Simulation summary

At the DFT-r2SCAN level, Ti7In5 in No. 12 shows a Ti 3d orbital occupancy per atom of 2.9, a titanium 3d band centre (filled states only, Fermi level at zero) of -1.18 eV, an In 5s orbital occupancy per atom of 1.1, an indium 5s band centre (filled states only, Fermi level at zero) of -6.03 eV, an In 5p orbital occupancy per atom of 2.4 and an indium 5p band centre (filled states only, Fermi level at zero) of -2.92 eV. At the DFT-r2SCAN level, Ti5Bi2 in No. 12 shows a Ti 3d orbital occupancy per atom of 3.0, a titanium 3d band centre (filled states only, Fermi level at zero) of -1.30 eV, a Bi 6s orbital occupancy per atom of 1.6, a bismuth 6s band centre (filled states only, Fermi level at zero) of -11.97 eV, a Bi 6p orbital occupancy per atom of 3.7 and a bismuth 6p band centre (filled states only, Fermi level at zero) of -3.86 eV. According to DFT-r2SCAN, Sr3CaSn4O12 in No. 6 has a Sn 5s orbital occupancy per atom of 0.6, a mean energy of the filled tin 5s states measured from the valence band edge of -6.40 eV, a Sn 5p orbital occupancy per atom of 0.9, a mean energy of the filled tin 5p states measured from the valence band edge of -3.54 eV, an O 2p orbital occupancy per atom of 5.2 and a mean energy of the filled oxygen 2p states measured from the valence band edge of -1.61 eV. At the DFT-r2SCAN level, Zr6Ti12O in No. 166 shows a Zr 4d orbital occupancy per atom of 3.3, a zirconium 4d band centre (filled states only, Fermi level at zero) of -1.60 eV, a Ti 3d orbital occupancy per atom of 2.8, a titanium 3d band centre (filled states only, Fermi level at zero) of -1.33 eV, an O 2p orbital occupancy per atom of 4.9 and an oxygen 2p band centre (filled states only, Fermi level at zero) of -7.54 eV. According to DFT-r2SCAN, Lu13Ni6In in No. 166 has an In 5s orbital occupancy per atom of 1.1, an indium 5s band centre (filled states only, Fermi level at zero) of -6.02 eV, an In 5p orbital occupancy per atom of 2.6 and an indium 5p band centre (filled states only, Fermi level at zero) of -2.01 eV. At the DFT-r2SCAN level, CuSe2 in Pnnm shows a Cu 3d orbital occupancy per atom of 9.6, a copper 3d band centre (filled states only, Fermi level at zero) of -2.78 eV, a Se 4p orbital occupancy per atom of 4.4 and a selenium 4p band centre (filled states only, Fermi level at zero) of -3.88 eV. At the DFT-r2SCAN level, Mg2AgAu4In in No. 166 shows an In 5p orbital occupancy per atom of 2.9 and an indium 5p band centre (filled states only, Fermi level at zero) of -3.87 eV. At the r²SCAN+rVV10 level, C23H18Ag2N12 in No. 1 shows a H 1s orbital occupancy per atom of 0.7 and a mean energy of the filled hydrogen 1s states measured from the valence band edge of -5.78 eV. According to r²SCAN+rVV10, zinc hexathiohypodiphosphate (Zn2P2S6) in No. 148 has a Zn 3d orbital occupancy per atom of 10, a mean energy of the filled zinc 3d states measured from the valence band edge of -6.29 eV, a P 3p orbital occupancy per atom of 2.9, a S 3p orbital occupancy per atom of 4.7 and a mean energy of the filled sulfur 3p states measured from the valence band edge of -2.79 eV. At the DFT-r2SCAN level, La3Ni2Rh2Si4 in No. 71 shows a Rh 4d orbital occupancy per atom of 8.4, a rhodium 4d band centre (filled states only, Fermi level at zero) of -2.56 eV, a Si 3p orbital occupancy per atom of 2.9 and a silicon 3p band centre (filled states only, Fermi level at zero) of -3.08 eV. At the DFT-r2SCAN level, Hf2RuGa3 in No. 194 shows a Hf 5d orbital occupancy per atom of 3.0, a hafnium 5d band centre (filled states only, Fermi level at zero) of -2.37 eV, a Ru 4d orbital occupancy per atom of 7.3, a ruthenium 4d band centre (filled states only, Fermi level at zero) of -2.78 eV, a Ga 4s orbital occupancy per atom of 0.9 and a gallium 4s band centre (filled states only, Fermi level at zero) of -7.66 eV. At the DFT-r2SCAN level, HfAgZn14 in No. 38 shows a Hf 5d orbital occupancy per atom of 4.3, a hafnium 5d band centre (filled states only, Fermi level at zero) of -1.99 eV, an Ag 4d orbital occupancy per atom of 9.8, a silver 4d band centre (filled states only, Fermi level at zero) of -5.46 eV, a Zn 3d orbital occupancy per atom of 10 and a zinc 3d band centre (filled states only, Fermi level at zero) of -7.77 eV.